Calculated properties

At the r2SCAN on r2SCAN+rVV10 geometries level, an N atom (bonded to N and O) of intact adsorbed N2O on bare GaN (10-10) substrate (coverage 1.01 per nm²) shows a Bader charge of N (ground state) of 0.17 e.
At the PBEsol on r2SCAN+rVV10 geometries level, perovskite SrHfO3 with 1 Bi for Sr and 1 Na for Sr in 8 formula units (lowest arrangement found, stress-free, space group P1, pseudocubic axes a ≤ b ≤ c) (remark: this method missed its lab check; functionals give different space groups) shows an optical permittivity along a of 4.65, an optical permittivity along b of 4.59 and an optical permittivity along c of 4.58.
At the collision-limit rate theory on ωB97M-V//ωB97X-D3(BJ) level, TaHCl4 + BH3 → TaH2Cl3 + BH2Cl (gas-phase ligand exchange) (remark: not checked against measurements; no saddle was found, and the real rate may be far lower; the pair may be trapped as a complex) shows a log10 of an upper bound on the reaction probability per collision (100 °C, high-pressure limit) of -5.3, a log10 of an upper bound on the reaction probability per collision (200 °C, high-pressure limit) of -4.1, a log10 of an upper bound on the reaction probability per collision (300 °C, high-pressure limit) of -3.3 and a log10 of an upper bound on the reaction probability per collision (400 °C, high-pressure limit) of -2.7.
According to HSE06 on r2SCAN geometries, the recoil ejection of Hf from the surface of hydroxylated monoclinic HfO2(-111) (2.3 terminal and 2.3 bridging OH per nm²) with OH replaced by Br at 0.8 per nm² (kick along the outward normal to the Hf atom, which has 6 Hf-O and 1 Hf-Br bonds to the surface and lies 2.12 Å below the highest atom, 1.31 nm² cell at 0 K) (remark: not checked against measurements) has a frozen-atom removal energy (to take neutral Hf far away with every atom frozen) of 24.96 eV.
According to HISS, V_O near the SiO2/4H-SiC interface, polar (0001) and (000-1) faces (5.6 Å into the amorphous SiO2 from interface 2, the C face, (000-1), of 4H-SiC against SiO2, total charge 0, reaction: Si-Si + H2 → Si-H + H-Si) (remark: one path at one site in one model; not checked against measurements) has a forward barrier of 2.59 eV, a reverse barrier of 3.23 eV and a reaction energy (final less initial state) of -0.64 eV.
According to DD-PBE0 on HSE06 geometries, a Mg–Zr defect pair (Mg_Al–Zr_Al) in alpha-Al2O3 (charge -1, spin 1/2, about C1 symmetry, nucleus: Al with 6 O at 1.80 to 2.00 Å, 3.27 Å from the atom with the most spin) (remark: the isotropic part lacks core polarization) has an isotropic ²⁷Al hyperfine coupling a of 15.0 MHz and an axial ²⁷Al hyperfine coupling b (A∥ = a + 2b) of 0.79 MHz.
At the ωB97M-V/C-PCM//B3LYP-D4 level, hydrolysis of the Ge–Si bond in the SiGe cluster model GeH2F-SiH3 by H2O in aqueous solution (3 further explicit waters, in pure water, direct path with no adduct) (remark: this method missed its lab check) shows a Gibbs energy of the reactant complex relative to the separated reactants (25 °C) of 16.4 kJ/mol, a Gibbs energy of the transition state relative to the separated reactants (Ge-O forms, Ge-Si breaks and 3 H transfers, 25 °C) of 178.7 kJ/mol and a Gibbs energy of the product complex relative to the separated reactants (25 °C) of 0.5 kJ/mol.
At the DFT-HSE06 level, a W–vacancy defect pair (W_Hf–V_Zr) in HfO4Zr (space group Pc) (polar orthorhombic phase, Hf and Zr in alternate (001) planes, charge -3, spin 1/2, about C1 symmetry, nucleus: O with 1 W at 2.06 Å, 1 Hf at 2.07 Å and 1 Zr at 2.16 Å, 2.06 Å from the atom with the most spin) shows an isotropic ¹⁷O hyperfine coupling a of -2.51 MHz, an axial ¹⁷O hyperfine coupling b (A∥ = a + 2b) of -5.27 MHz, a quadrupole coupling eQVzz/h of ¹⁷O of 2.88 MHz, a field-gradient asymmetry η of 0.81, a net spin on the atom (in its Voronoi cell) of 0.043 electrons and a net p spin on the atom (in its PAW sphere) of 0.016 electrons.
According to DFT-r2SCAN, a Ga atom (bonded to 4 O; 3.79 Å from the defect) at interstitial H (charge -1; as H on metal; nearest metals Zn at 1.6 Å, Zn at 1.7 Å, Zn at 2.9 Å, Zn at 3.1 Å and Zn at 3.2 Å) in amorphous In-Ga-Zn-O (In:Ga:Zn = 1:3:6) (remark: not checked against measurements; a learned potential made the glass; usually not the lowest form at this charge; includes a lasting rearrangement of the glass; without the cell's charged background, about 0.2 eV higher per unit of positive charge; with the core hole its sign may differ) has an initial-state Ga 1s binding-energy shift (relative to its element's mean in the defect-free film) of 0.09 eV and an initial-state Ga 1s binding-energy shift (relative to the same atom without the defect) of -0.10 eV.
According to rev-vdW-DF2, the reaction Rh(cyclo[C(CH2)CHCHCHCH])(chd)* → Rh(chd)* + cyclo[C(CH2)CHCHCHCH]* on Rh(100) (chd: 1,3-cyclohexadiene) has a Rh-C distance in the transition state (breaking bond) of 2.87 Å, a magnitude of the transition state's imaginary frequency (rigid slab) of 33 cm-1, a net Bader charge on the adsorbate in the transition state of -0.35 e and a zero-point correction to the forward barrier of -0.03 eV.
According to DFT-PBEsol, Br randomly substituted for Ru in Ru (space group P6_3/mmc) (3.1 per 100 lattice sites) has a density of states at the Fermi level of 0.82 states/(eV atom).
According to DD-r2SCAN + one-dimensional multiphonon theory with HSE06 coupling, Y on In's site in bixbyite In2O3 (space group Ia-3) (on the In site with 6 O neighbours at a mean 2.19 Å, net spin 1 μB at charge +1 and 0 μB at charge 0) (remark: other routes probably dominate; such values missed their lab check badly, and real capture can be far faster) has a direct multiphonon capture cross-section at 300 K (electron capture at charge +1) of 1.7e-23 cm².
According to HSE06 on r2SCAN geometries, 4H-SiC (P63mc) with Ti on 2.78% of the C sites (1.3×10²¹ cm⁻³) (periodic array of neutral dopants, site beside 4 Si (quasi-cubic), at the undoped r2SCAN lattice, site symmetry m, no spin-orbit coupling) (remark: not checked against measurements) has a mean energy of the second-lowest Ti d level in the conduction band (above the valence band edge) of 3.88 eV, a bottom of the second-lowest Ti d level in the conduction band (above the valence band edge) of 3.77 eV, a top of the second-lowest Ti d level in the conduction band (above the valence band edge) of 4.00 eV, a filling of the second-lowest Ti d level in the conduction band of 0.0 % and a share on Ti of the second-lowest Ti d level in the conduction band of 38 %.
At the RPBE//rev-vdW-DF2 level, the reaction SiOCH3* → CH3O* + Si* on Si-terminated ZrSi2(021) (axes c < a < b) shows an activation barrier from the adsorbed reactant of 1.40 eV.
According to DD-PBE0 on r2SCAN+rVV10 geometries, the anatase polymorph of TiO2 with 1 Y and 1 Sb incorporated substitutionally at Ti sites for every 16 formula units (lowest arrangement found, stress-free, space group C2) (remark: not checked against measurements) has a calculated band gap of 3.66 eV.
According to LAK on r2SCAN geometries, an O atom (bonded to 1 In and 2 Ga; 3.64 Å from the defect) at an O vacancy (charge +2; the missing O was bonded to 1 In and 2 Ga; nearest metals Ga at 1.7 Å, Ga at 2.0 Å, In at 2.5 Å, Ga at 3.0 Å and Ga at 3.0 Å) in amorphous In-Ga oxide (In:Ga = 1:2) (remark: such values missed their lab check; a learned potential made the glass) has a quadrupole coupling C_Q of ¹⁷O of 4.34 MHz.
At the DFT-HSE06 level, a F–Hf defect pair (F_O–Hf_La) in hexagonal La2O3 (space group P-3m1) (charge -1, spin 1/2, on the O site with 6 La at a mean 2.73 Å, about C1 symmetry) (remark: the cell is far too small for this state) shows a net spin on all the F atoms of 0.00 electrons, a net spin on all the Hf atoms of 0.00 electrons, a net spin on all the La atoms of 0.54 electrons and a net spin on all the O atoms of 0.45 electrons.
According to r2SCAN+rVV10, the etch step (*O)3Si(OCH3) + HF(g) + NH3(g) → (*O)2SiF(OCH3) + *OH + NH3(g) (HF breaking the Si-O back bond, with NH3 as the proton's relay) on α-cristobalite SiO2(101) surface with 4.9 OCH3 groups per nm² (1.63 nm² cell) (remark: not checked against measurements; a better way to the gas may need less) has a desorption energy of the gaseous product of 0.61 eV.
At the r2SCAN+rVV10 level, the band of the rock of CH3 bonded to In and Mo (the higher in wavenumber of 2 such; one mode per cell) at the reacting site after the step InMe3 → InMe2* + Me* on clean Mo(110) surface (1.1 nm² cell) (remark: such values missed their lab check in r2SCAN+rVV10; the product may have lower forms) shows a harmonic wavenumber of 608 cm-1 and a harmonic wavenumber with D in place of H of 456 cm-1.
At the DFT-r2SCAN level, a N–H defect pair (N_O–H_i) in wurtzite OZn (space group P6_3mc) (net spin 1 μB at charge +1 and 0 μB at charge 0, in a metastable form at charge 0) (remark: one charge would lose its carrier to a band; this method missed its lab check) shows a transition level above valence band (+1/0) of -0.06 eV and a transition level below conduction band (+1/0) of 1.31 eV.
At the binary-encounter-Bethe (BEB) theory on G0W0 levels//ωB97X-D3(BJ) level, gaseous AlH2Ph (name: dihydrido(phenyl)aluminium) (remark: not checked against measurements) shows an electron-impact ionization rate coefficient (Maxwellian electrons, kT = 2 eV) of 6.3e-16 m³/s, an electron-impact ionization rate coefficient (Maxwellian electrons, kT = 3 eV) of 4.8e-15 m³/s, an electron-impact ionization rate coefficient (Maxwellian electrons, kT = 5 eV) of 2.9e-14 m³/s and an electron-impact ionization rate coefficient (Maxwellian electrons, kT = 10 eV) of 1.4e-13 m³/s.
At the HSE06-D3(BJ)//r2SCAN+rVV10 level, the etch step (*Si)SiCl3 + *Ge-Cl → *Si-*Ge + SiCl4(g), where the two that stay were already bonded before the step (SiCl4 leaving, with a neighbour's Cl; once the site has reacted with 2 HCl) on (100) surface of Si0.5Ge0.5 in the 2×1 reconstruction with one Cl at each end of every dimer (at the Si that starts bonded to Cl at 2.04, Cl at 2.04, Cl at 2.04 and Si at 2.38 Å, whose 2.38 Å bond breaks, 1.22 nm² cell) (remark: r2SCAN+rVV10 missed its lab check on barriers; includes the strain of a crowded layer; may include the relief of strain in an etched pit; one random arrangement of the alloy) shows a reverse barrier (from the adsorbed products) of 0.78 eV.
According to r2SCAN with semicore states, an O atom (bonded to 3 Ga at 1.82 to 1.98 Å) in amorphous In-Ga-Zn oxide (In:Ga:Zn = 1:4:1) (defect-free, quenched sample 3) (remark: such values missed their lab check; a learned potential made the glass) has a quadrupole coupling C_Q of ¹⁷O of 5.01 MHz.
At the HSE06 at r2SCAN's lattice level, a B–F defect pair (B_C–F_i) in 4H-CSi (4H polytype, charge +4, Cs symmetry, atom: the defect's B, with 3 C and 3 Si as neighbours) shows a single-atom (Einstein) wavenumber (stiffest axis, with all other atoms held, 96-site cell, one k-point) of 594 cm-1.